Simulation summary

ZnCu2 [#139], neutral point defect N_i, 27-atom cell by GGA-PBEsol -> density of states within about 0.4 eV of the Fermi level 0.277 states/eV per atom
MoNbC2 [#164] by r²SCAN+rVV10 -> density of states within about 0.4 eV of the Fermi level 0.585 states/eV per atom
NbHfCN [#160], neutral point defect O_i, 28-atom cell by SCAN -> density of states within about 0.4 eV of the Fermi level 0.286 states/eV per atom
C49 HfSi2 by optB86b-vdW -> density of states within about 0.4 eV of the Fermi level 0.276 states/eV per atom
Au [Im-3m] by GGA-PBE -> density of states within about 0.4 eV of the Fermi level 0.285 states/eV per atom
MgZrRuGa [F-43m], Sc substituting for Zr, 1 in 8 by GGA-PBEsol -> density of states within about 0.4 eV of the Fermi level 0.585 states/eV per atom
Hf2Ta2CN3 [#187], point defect Zr_Hf, 1 in 8 by DFT-LDA -> density of states within about 0.4 eV of the Fermi level 0.301 states/eV per atom
ordered In0.5Al0.5Sb [#25], point defect Zn_In, 1 in 8 by GGA-PBE -> density of states within about 0.4 eV of the Fermi level 0.384 states/eV per atom
CSi5 [#12], point defect As_C, 1 in 6 by r²SCAN -> density of states within about 0.4 eV of the Fermi level 0.090 states/eV per atom
V3CN2 [#164], neutral point defect Vac_V (next to 6 N), 24-atom cell by rSCAN -> density of states within about 0.4 eV of the Fermi level 0.635 states/eV per atom
CoTi3 [#221] by r²SCAN -> density of states within about 0.4 eV of the Fermi level 1.479 states/eV per atom
Co3Si [P63/mmc] by DFT-LDA -> density of states within about 0.4 eV of the Fermi level 1.348 states/eV per atom
ordered Hf0.5Ti0.5H2 [#166], point defect Fe_Ti, 1 in 4 by r²SCAN+rVV10 -> density of states within about 0.4 eV of the Fermi level 0.395 states/eV per atom
PdPtSe4 [#10], neutral point defect V_Pt, 24-atom cell by optB88-vdW (remark: doubtful: the cell, or its vacuum, may be too small for this result) -> density of states within about 0.4 eV of the Fermi level 0.452 states/eV per atom
ScGeSbTe4 [R3m], neutral Sc-on-Sb antisite, 28-atom cell by r²SCAN+rVV10 (remark: doubtful) -> density of states within about 0.4 eV of the Fermi level 0.153 states/eV per atom
ordered Zr0.5Ti0.5N [#123], point defect O_N (next to 2 Ti and 4 Zr), 1 in 16 by GGA-PBE -> density of states within about 0.4 eV of the Fermi level 0.423 states/eV per atom